evGW@r2SCAN gives MgPbC4N4S4 (space group #82) (keeping the MgHgC4N4S4 lattice) a calculated lowest direct band-gap energy E_dir of 4.799 eV. evGW0@r2SCAN predicts that FeRu3Ga12 (space group #38) ((001) biaxial strain, ε = +3.6%) has a calculated lowest direct band-gap energy E_dir of 0.354 eV. PBEsol predicts that 3C-SiC (space group #216) ((110) biaxial strain, ε = +0.5%) has a calculated lowest direct band-gap energy E_dir of 4.381 eV. Experiment gives unstrained SiC (3C, F-43m) a smallest direct gap of 6.0 eV (298 K). CAM-B3LYP gives InAl2P2Bi (space group #119) (keeping the InAl2P2Sb lattice) a calculated lowest direct band-gap energy E_dir of 3.985 eV. PBEsol gives LuGeNO2 (space group #74) (keeping the LaGeNO2 lattice) a calculated lowest direct band-gap energy E_dir of 0.855 eV. HSE06 predicts that SrPb2S3 (space group #164) has a calculated lowest direct band-gap energy E_dir of 1.787 eV. HSEsol gives CsBiSeTe (space group R3m) a calculated lowest direct band-gap energy E_dir of 1.913 eV. PBEsol gives Ga3AlAs2Sb2 (space group #35) (remark: doubtful: the gap is so narrow that the bands may be crossed or inverted) a calculated lowest direct band-gap energy E_dir of 0.082 eV. DD-r2SCANH gives Mg4HfGeO8 (space group F-43m) a calculated lowest direct band-gap energy E_dir of 6.849 eV. HSE03 predicts that MgZn5S2Se4 (space group #8) (ε_[001] = -1.5%, uniaxial) has a calculated lowest direct band-gap energy E_dir of 2.587 eV. vdW-DF3-opt1 predicts that Na2LiAs (space group P63/mmc) has a calculated lowest direct band-gap energy E_dir of 0.514 eV. GW (G0W0@HSE06) gives In2O3 (space group #148) (+2.25% shear, axes [11-20] and [1-100]) a calculated lowest direct band-gap energy E_dir of 3.027 eV. Measurements on unstrained In2O3 (bixbyite, Ia-3) find a band gap of 2.9 eV (direct).